compound; space group; system; method; remark; result; experiment
Sn3Ge4C; P3m1; -2.25% biaxial strain in the (10-10) plane, other dimensions held; revPBE; -; calculated electronic band gap 0.0 eV; -
TaGe2; P6222; -; GGA-PBEsol; -; density of electronic states g(E) within roughly 0.2 eV on either side of the Fermi level 0.384 states/eV per atom; -
kochkarite (PbBi4Te7); P-3m1; +0.8% uniaxial strain along [11-20]; PBE+D3(BJ); -; m_h* (harmonic average over directions) 0.076 mₑ; -
t-HfO2; -; +2.25% biaxial strain in the (001) plane, other dimensions held; GGA-PBEsol; -; calculated electronic band gap 4.3 eV; unstrained HfO2 (monoclinic, P21/c): band gap 5.7 eV
Pd3AuInSn; P3m1; -; MACE-MPA-0 (machine-learned potential); without LO-TO splitting; highest Γ-point phonon frequency 156 cm-1; -
Si2GeSn; P-4m2; -1% biaxial strain in the (001) plane; revPBE; -; "strain energy E_s 1.854 meV atom⁻¹; average in-plane normal stress (+ tensile, − compressive) -1.184 GPa"; -
CrMoSi2; P21; -; GGA-PBE; doubtful; magnetic moment per atom 0.3 μB per atom; -
TiMoN2; P3m1; -; SevenNet-l3i5 (machine-learned potential); -; average volume per atom 10 Å³/atom; -
InB5N6; P-62m; at 4 GPa; rev-vdW-DF2; -; calculated electronic band gap 1.8 eV; -
Ni3PtGe4; Pm; -; GGA-PBE; -; average volume per atom 15 Å³/atom; -
Zr2TaN3; I4/mmm; +4.5% uniaxial strain along [100], other dimensions held; PET-MAD-S 1.6 (machine-learned potential); -; "strain energy E_s 25.76 meV atom⁻¹; uniaxial tensile stress (negative in compression) 15.01 GPa"; -
Al2GaInP4; Cm; -; GGA-PBEsol; -; m_h* (harmonic average over directions) 0.280 mₑ; -